First-principles data

## FePt₂ in I4/mmm
EAM (force field) results
mean atomic volume: 13.5 A^3/atom

## TaSiGe in P3₁12
HSEsol results
mean atomic volume: 14.9 A^3/atom

## BaHfP2 in C2/m
DFT (PBEsol) results
mean atomic volume: 23.5 A^3/atom

## Na₅H₄F in C2/m
DFT (PBEsol) results
mean atomic volume: 13.4 A^3/atom

## RbKSrCr2O8 in R3m
DFT (r2SCAN) results
mean atomic volume: 15.5 A^3/atom

## K2CuNbSe4 in Fddd
hybrid DFT (HSE06) results
mean atomic volume: 30.2 A^3/atom

## Ru₃CoRh₂Al₆ in Cmmm
AM05 results
mean atomic volume: 12.9 A^3/atom

## LaIrPtSi2 in P4/nmm
DFT (PBEsol) results
mean atomic volume: 17.5 A^3/atom

## PdAu₃Cu₂In₃ in P6̄2m
DFT (PBEsol) results
mean atomic volume: 16.8 A^3/atom

## Ta2Ni3PdAu2 in C222
SevenNet-0 (machine-learned potential) results
mean atomic volume: 14.6 A^3/atom

## Sr₄Al₃Ga₃ in Amm2
r2SCAN+SOC results
mean atomic volume: 29.1 A^3/atom

## Sr₄ZnHg₃O₈ in R3̄m
MACE-MPA-0+D3(BJ) (machine-learned potential) results
mean atomic volume: 20.2 A^3/atom

## Mn₂PtCu in F222
r2SCAN+rVV10 results
remark: not the ground state
mean atomic volume: 14.0 A^3/atom

## ZrTi₂Ir₂RhIn₃ in Amm2
PET-MAD-S 1.6 (machine-learned potential) results
mean atomic volume: 17.5 A^3/atom

## MnRuBi₂P₂ in Pm
DFT (r2SCAN) results
mean atomic volume: 20.2 A^3/atom

## CsCaInBr6 in P312
hybrid DFT (HSE06) results
mean atomic volume: 41.8 A^3/atom